Calculated properties

At the rev-vdW-DF2//r²SCAN+rVV10 level, SiMe3(NMe2) adsorbed on bare amorphous HfO2 (coverage 0.84 per nm², intact) (remark: not checked against measurements; one small patch, and a learned potential made the glass) shows an adsorption energy (negative if bound) of -1.54 eV.
At the BEEF-vdW on rescaled rev-vdW-DF2 geometries level, subsurface boron occupying an interstitial position in Sc-terminated ScSi(010) (axes c < a < b, 1.7×10¹⁴ B atoms/cm², most stable site at most 2.15 Å deep) (remark: the same calculation in rev-vdW-DF2 missed its lab check on pure metals; run without spin, though it may be magnetic; metastable, as a structure with a displaced host atom lies over 1 eV lower) shows an absorption energy of B relative to BH₃(g) − 3/2 H₂(g) (negative = exothermic) of 0.87 eV and a ΔE relative to on-surface B of 0.11 eV.